First-principles data

formula & symmetry & theory & result \\
\hline
In2ScLi3O6 & C2/m & r2SCAN meta-GGA & electron effective mass in a direction tilted 4 degrees from the perpendicular to the ab plane 0.68 m_e; effective mass of electrons in the plane perpendicular to that direction 0.39 m_e \\
C8H18N2O9 & P2/c & r2SCAN+rVV10 & electron effective mass along [001] 2.0 m_e; electron effective mass along [010] 16 m_e; effective mass of electrons normal to the (100) plane 22 m_e \\
C14H18BrNO4S & P21 & r2SCAN+rVV10 & electron effective mass along [010] 24 m_e; electron effective mass at 5° from the c axis 27 m_e \\
Fe2LiNaSi4O12 & C2 & r2SCAN+U & electron effective mass along [001] 16 m_e \\
Cu2CeKCl8 & P-1 & r2SCAN+U & electron effective mass along a direction 15° from [10−1] 5.6 m_e; electron effective mass along a direction 6° from [101] 9.8 m_e \\
CeNaP2O7 & Pnma & r2SCAN+U & me* along a 9.9 m_e \\
CaPdCl6 & P-31c & r2SCAN+rVV10 & effective mass of electrons in the (001) plane 12 m_e; electron effective mass along [001] 4.3 m_e \\
WNa3RbO5 & C2/m & r2SCAN meta-GGA & electron effective mass me* at 3° from a 2.4 m_e; electron effective mass along [010] 17 m_e; electron effective mass in a direction tilted 3 degrees from the perpendicular to the ab plane 29 m_e \\
Tl2CsAsCl6 & R-3 & r2SCAN+rVV10 & effective mass of electrons in the (001) plane 3.0 m_e; electron effective mass along [001] 3.2 m_e \\
EuF3 & Pnma & r2SCAN meta-GGA & electron effective mass along [001] 36 m_e \\
Au2CsAsSe4 & I222 & r2SCAN+rVV10 & electron effective mass along [001] 0.85 m_e; electron effective mass along [010] 1.0 m_e; me* along a 1.4 m_e \\
MnTi3Sb2(PO4)6 & P1 & r2SCAN+U & electron effective mass along a direction 3° from [011] 22 m_e \\
PuSe2I2 & P-1 & r2SCAN+rVV10 & electron effective mass along a direction 2° from [1−10] 14 m_e; electron effective mass along a direction 2° from [110] 31 m_e \\
CeLa2Li3S6 & C2/m & r2SCAN meta-GGA & effective mass of electrons along the ab-plane normal 0.60 m_e; me* along a 0.76 m_e; electron effective mass along [010] 0.76 m_e \\
Cu2InF6 & Pnnm & r2SCAN meta-GGA & electron effective mass along [001] 2.5 m_e; me* along a 50 m_e \\
Li2CdZrSe4 & P2/m & r2SCAN meta-GGA & electron effective mass along [010] 0.24 m_e; [101]-direction electron mass 0.70 m_e; [10−1]-direction electron mass 16 m_e \\